We ran DFT-r2SCAN on an O atom (bonded to 1 Ga and 2 Zn; 3.24 Å from the defect) at an O vacancy (charge +2; the missing O was bonded to 2 Ga and 1 Zn; nearest metals Ga at 2.0 Å, Ga at 2.1 Å, Zn at 2.1 Å, Ga at 2.2 Å and Ga at 3.2 Å) in amorphous GaZnO_x (Ga/Zn = 1/1) (remark: such values missed their lab check; a learned potential made the glass; includes a lasting rearrangement of the glass) and found that its ¹⁷O quadrupolar coupling constant C_Q is 5.85 MHz and its quadrupolar asymmetry parameter ηQ is 0.53.
We ran DFT-r2SCAN on Ba-doped m-HfO₂ (P21/c), 6.25 cat% Ba, with 3.12% compensating O vacancies (in-plane lattice fixed to the polar phase's (001) plane at 0% biaxial strain, most stable orientation of this phase, one Hf₃₀Ba₂O₆₂ special quasirandom structure) (remark: not checked against measurements) and found that its relative energy with respect to the ferroelectric Pca2_1 film is 12.7 meV per formula unit.